First-principles data

According to mBEEF, SnGe [I2₁2₁2₁, no. 24] has an electronic density of states near the Fermi level (within about 0.2 eV) of 0.041 states/eV per atom. At the r2SCAN-L level, IrAl2 [Immm] shows a volume per atom of 14.1 Å³ per atom. At the r2SCAN+D3(BJ)-ATM level, KTlAgTaSe4 [I222] shows a frequency of the lowest Γ-point optical mode (negative values denote imaginary frequencies) of 11.17 cm⁻¹, an average electronic part of the relative permittivity of 6.702 and a mean long-wavelength refractive index of 2.589. At the r²SCAN level, GaB₂N₃ [P3m1, no. 156] shows a frequency of the lowest Γ-point optical mode (negative values denote imaginary frequencies) of 207.0 cm⁻¹.